* orthorhombic ordered Ta3Te1.5S0.5 (Amm2, #38): vdW-DF-cx (remark: doubtful: it includes the strain energy of another functional's geometry) energy of mixing from Ta3Te2 and Ta3S2 in the I4/mmm structure 10.37 meV/atom